Computed values

| compound | symmetry | functional | remark | mixing energy relative to GaSF and AlSF in the P3m1 structure [meV atom⁻¹] |
|---|---|---|---|---|
| AlGaS2F2 | Pm | SCAN | doubtful: it includes the strain energy of another functional's geometry | 0.416 |